First-principles data

Ru(0001) (clean surface), reaction [C8H17S]* + HfCl4 → Cl* + [C8H17S]HfCl3 at a full inhibitor layer of 1-octanethiol (bound by OctSH → C8H17S* + ½ H2; 5.7 per nm²), less one molecule per cell,, cell footprint 1.57 nm², gas pressure set to 10 Pa
functional: transition-state theory on rev-vdW-DF2//r2SCAN+rVV10
remark: not checked against measurements; from a constrained structure, not a true saddle; the products lie above the transition state; the reference layer relaxed to a lower form; the top may be a constrained point on the way into the layer; with estimated vibrations
log10 of the rate constant of the reaction from the adsorbed state in s⁻¹ (250 °C): 0.9

H/Si0.5Ge0.5(100)-(2×1) (two H per dimer, one on each atom), reaction Si-H* + Hf(NEtMe)4 → Si-Hf(NEtMe)3* + HNEtMe (Hf(NEtMe)4 = tetrakis(ethylmethylamido)hafnium), 1.22 nm² of surface per supercell
functional: HSE06-D3(BJ)//r2SCAN+rVV10
remark: not checked against measurements; one random arrangement of the alloy
reaction energy (from the separated reactants to the adsorbed products): -0.85 eV
reaction energy (from the separated reactants to the separated products): -0.46 eV
reaction energy (from the separated reactants to the separated products, with the surface annealed): -0.59 eV
desorption energy of the gaseous product: 0.39 eV

bare TiN(100) surface, MoCl5 adsorbed on a full inhibitor layer of pentanenitrile (bound by BuCN → C5H8N* + ½ H2; 2.8 per nm²), less one molecule per cell,, 1.78 nm² of surface per supercell
functional: transition-state theory on r2SCAN+rVV10
remark: not checked against measurements; its electronic state is in doubt; with estimated vibrations
Arrhenius activation energy of molecular desorption (400 °C): 5.53 eV
log10 of the prefactor of molecular desorption in s⁻¹ (400 °C): 19.3
log10 of the rate constant of molecular desorption in s⁻¹ (250 °C): -34.1
log10 of the rate constant of molecular desorption in s⁻¹ (400 °C): -22.2
log10 of the rate constant of molecular desorption in s⁻¹ (550 °C): -14.6

Mo(110) with a (2×1) overlayer of 0.5 ML O in threefold hollow sites, reaction MoCl5 → MoCl4* + Cl* at a full inhibitor layer of butanethiol (bound by BuSH → C4H9S* + ½ H2; 5.0 per nm²), 1.82 nm² of surface per supercell
functional: r2SCAN+rVV10
remark: not checked against measurements; from a constrained structure, not a true saddle; the adsorbed precursor is ionized, so this holds only at about one per cell
activation barrier (from the adsorbed state): 2.51 eV

unpassivated a-Al2O3 slab without adsorbates, (1-ethyl-1,4-cyclohexadiene)(ethylbenzene)ruthenium adsorbed, 1.11 nm² of surface per supercell
functional: rev-vdW-DF2//r2SCAN+rVV10
remark: this method missed its lab check on desorption; crowded by its periodic images; includes a rearrangement of the surface; one patch of a glass that a learned potential made
molecular adsorption energy (negative if bound): -1.73 eV

Cu(111) (clean surface), reaction [C4H3S]* + Ru(tmm)(CO)3 → [C4H3S]Ru(tmm)(CO)2* + CO (Ru(tmm)(CO)3 = tricarbonyl(trimethylenemethane)ruthenium) at a full inhibitor layer of thiophene (bound by thiophene → C4H3S* + ½ H2; 4.7 per nm²), less one molecule per cell,, cell footprint 1.48 nm², gas pressure set to 10 Pa
functional: transition-state theory on rev-vdW-DF2//r2SCAN+rVV10
remark: not checked against measurements; the separated products may be too high; with estimated vibrations
Arrhenius activation energy of desorption of the gaseous product (250 °C): 0.37 eV
log10 of the rate constant of desorption of the gaseous product in s⁻¹ (250 °C): 10.9

amorphous HfO2 with 6.7 OH/nm², diethylzinc adsorbed on a full inhibitor layer of (dimethylamino)trimethylsilane (bound by SiMe3(NMe2) + H* → SiC3H9* + C2H7N; 2.5 per nm²), less one molecule per cell,, 1.19 nm² of surface per supercell
functional: rev-vdW-DF2//r2SCAN+rVV10
remark: not checked against measurements; one patch of a glass that a learned potential made
molecular adsorption energy (negative if bound): -0.72 eV

W(110) (clean surface), reaction [C4H9O3P]H* + MoF6 → [C4H9O3P]MoF5* + HF at a full inhibitor layer of butylphosphonic acid (bound by BuPO3H2 → PC4H10O3* + ½ H2; 5.4 per nm²), less one molecule per cell,, 1.48 nm² of surface per supercell
functional: r2SCAN+rVV10
remark: an unconfirmed saddle; the reference layer relaxed to a lower form
Bader charge of the reacting O atom at the transition state: -1.49 e
Bader charge of the reacting H atom at the transition state: 0.77 e
Bader charge of the reacting Mo atom at the transition state: 2.31 e
Bader charge of the reacting F atom at the transition state: -0.77 e